Calculated properties

initially clean Al(111) with 14.5 O atoms added per nm², recoil ejection of O from the surface, PKA: outermost O with 3 O–Al bonds to the surface, E$_{PKA}$ = 11.43 eV, direction: outward normal, cell: 0.83 nm², temperature: 0 K, one trajectory by r²SCAN molecular dynamics → pull-back force on O at 4.69 fs 5.38 eV/Å, pull-back force on O at 10.04 fs 6.10 eV/Å, pull-back force on O at 15.58 fs 4.33 eV/Å, pull-back force on O at 24.03 fs 1.61 eV/Å, pull-back force on O at 34.04 fs 1.12 eV/Å, pull-back force on O at 43.59 fs 0.84 eV/Å